tetragonal ordered Zr0.75Ti0.25O2 (space group I-42m), neutral antisite titanium on the zirconium sublattice (TiZr) (4-fold site), 24-atom cell, μ_i = μ_i(pure element) by DFT-PBEsol -> ΔE_f 1.40 eV